Calculations on the etch step (*O)2Si(OH)2 + HF(g) + H2O(g) → (*O)SiF(OH)2 + *OH + H2O(g) (HF breaking the Si-O back bond, with H2O as the proton's relay) on hydroxylated α-quartz SiO2(0001) with 9.7 geminal silanols per nm² (1.44 nm² cell) with r2SCAN+rVV10 yield a ZPVE correction to the activation barrier from the adsorbed state of 0.04 eV, a zero-point energy correction to the transition-state energy, relative to the separated reactants of 0.23 eV, a zero-point contribution to E_coads of both molecules before reaction of 0.19 eV and a change in zero-point energy from the separated reactants to the separated products of 0.09 eV.

Calculations on the reaction BH2* + H* → BH* + H2(g) (elimination from an adsorbed fragment; the group's H leaves with the other site's H) at the two atoms of one dimer (Si-BH2 and Si-H) on otherwise H-covered Si(001)-2×1 (2.36 nm² cell) with r2SCAN+rVV10 yield a ΔE_ZPE of activation of -0.13 eV.